Computed values

HSE06 (partly with r2SCAN force constants) + T-matrix and Boltzmann transport predicts that interstitial F in MgO in Fm-3m (charge -1, no free-carrier scattering, 1e20 defects/cm³) (remark: the same calculation in r2SCAN missed its lab check on dopants that give free carriers; the defect's scattering is probably a little low; may not be converged in the phonon mesh) has a suppression of the phonon thermal conductivity at room temperature of 35 % and a thermal resistivity increment ΔW (300 K) of 9.7 m K/kW.

r2SCAN+rVV10 gives the reaction O-[C4H12NSi]* + WCl5 → O-WCl4* + [C4H12NSi]Cl at a full inhibitor layer of bis(dimethylamino)dimethylsilane (bound by SiMe2(NMe2)2 + H* → SiC4H12N* + C2H7N; 2.1 per nm²), less one molecule per cell, on amorphous SiO2 with 4.1 OH per nm² (1.45 nm² cell) (remark: one patch of a glass that a learned potential made; the reference layer relaxed to a lower form; the slab has a lower form) a d<sub>TS</sub>(Si–Cl), reacting atoms of 2.36 Å, a d<sub>TS</sub>(W–O), reacting atoms of 2.18 Å, a d<sub>TS</sub>(Si–O), reacting atoms of 2.20 Å and a d<sub>TS</sub>(W–Cl), reacting atoms of 2.51 Å.

HSE06 on r2SCAN geometries predicts that a Ga atom (bonded to 5 O; to 4 O without the defect; 3.88 Å from the defect) at an O vacancy (charge +2; the missing O was bonded to 3 In and 1 Ga; nearest metals Ga at 1.9 Å, In at 2.3 Å, In at 2.5 Å, In at 2.5 Å and In at 3.4 Å) in amorphous In-Ga-O with In:Ga = 3:1 (remark: such values missed their lab check; a learned potential made the glass; includes a lasting rearrangement of the glass) has a C_Q (e²qQ/h) of ⁷¹Ga of -26.3 MHz.

r2SCAN meta-GGA gives interstitial hydrogen close to the interface between pseudomorphic Al<sub>0.5</sub>Ga<sub>0.5</sub>N and GaN(0001) (interface 1: Ga-face GaN(0001)/Al<sub>0.5</sub>Ga<sub>0.5</sub>N, 5.3 Å into GaN, coordination: 1 N (q = +1), 3 Ga (q = -1)) (remark: one site in one model; the same calculation in HSE06 missed its lab check) an E(+1/-1) − E<sub>V</sub>, with E<sub>V</sub> of GaN of 2.29 eV.

scalar-relativistic r2SCAN predicts that an isolated neutral S–Ba atom pair (lowest state found, E(AB) − E(A) − E(B)) (remark: not checked against measurements) has an interatomic potential energy U(r) at r = 2 Å of -1.748 eV and an interatomic potential energy U(r) at r = 2.2 Å of -4.075 eV.

harmonic transition-state theory on optB88-vdW//rev-vdW-DF2 predicts that the reaction CH3CCCCH3* → CH3CC* + CH3C* on Al-terminated RuAl(100) (remark: the same calculation in rev-vdW-DF2 missed its lab check on barriers; the saddle has no imaginary mode on a rigid slab) has a log10 of the forward rate constant in s⁻¹ at 200 °C of -2.3, a log10 of the forward rate constant in s⁻¹ at 300 °C of 0.3, a log10 of the forward rate constant in s⁻¹ at 400 °C of 2.1 and a log10(k<sub>rev</sub>/s⁻¹) at 300 °C, per site at unit coverages of 10.1.

r2SCAN+rVV10//rev-vdW-DF2 gives C<sub>2</sub>H<sub>5</sub>/RhAl(110), Al/Rh-terminated surface (supercell area of 1.01 nm²) (remark: not checked against measurements; at best metastable in rev-vdW-DF2; a forced packing, past saturation) an E<sub>form</sub> per adsorbate (mean, 11.9 nm⁻², reference states CH<sub>4</sub>(g), H<sub>2</sub>(g)) of 3.16 eV.

r2SCAN meta-GGA predicts that an O atom (bonded to 3 Ga; 2.96 Å from the defect) at an O vacancy (charge +2; the missing O was bonded to 3 Ga; nearest metals Ga at 2.0 Å, Ga at 2.1 Å, Ga at 2.7 Å, Ga at 3.0 Å and Ga at 3.0 Å) in amorphous Ga<sub>2</sub>O<sub>3</sub> (remark: such values missed their lab check; a learned potential made the glass) has a ¹⁷O quadrupolar coupling constant C_Q of 6.65 MHz and a quadrupolar asymmetry of 0.30.